Computed values

| formula | space group | system | functional | remark | result |
|---|---|---|---|---|---|
| amorphous HfO2 film on a monolayer of MoS2 | - | Hf atom (bonded to 6 O at 1.98 to 2.28 Å; 2.7 Å from the defect's centre; 2.3 Å into the amorphous HfO2 from the interface) at interstitial H (charge +1; 0.2 Å into the amorphous HfO2 from the interface) in a stack | r²SCAN ΔSCF on HSE06+D3(BJ) geometries | atoms' shifts narrowly missed their lab check; one small model of the interface; the frozen core made Hf's shifts 21% too large in test molecules | Hf 4f chemical shift relative to the same atom in the absence of the defect 0.61 eV |
| aluminum nitride (AlN) | P6_3mc | ordered alloy with In substituting for 1 of 8 Al atoms, WZ structure, P3m1 Al7InN8 cell, charge state q = 0, tension ∥ [0001], other σij = 0 | RPBE | not checked against measurements; earlier instabilities weren't tested | theoretical tensile strength, taken at the first true-stress peak 29.9 GPa; engineering strain at the peak of the tensile stress–strain curve 12.5 %; change in ideal tensile strength relative to the pure host -15.7 % |
| wurtzite-phase ZnO | - | (0001) growth plane, -3% biaxial strain | G0W0@r²SCAN on r²SCAN+rVV10 geometries | the same calculation in HSE06 missed its lab check; an electronic state is unsure | calculated energy band gap 3.05 eV |
| aqueous species NiF2(OH)(H2O)3⁻ | - | distorted octahedral, triplet | ωB97M-V/SMD//B3LYP-D4 with no outer waters | - | HOMO level -9.401 eV; ε_LUMO (orbital may be diffuse) 0.800 eV; continuum solvation free energy ΔG_solv -334.8 kJ mol⁻¹; dipole moment relative to the centre of mass 6.00 D |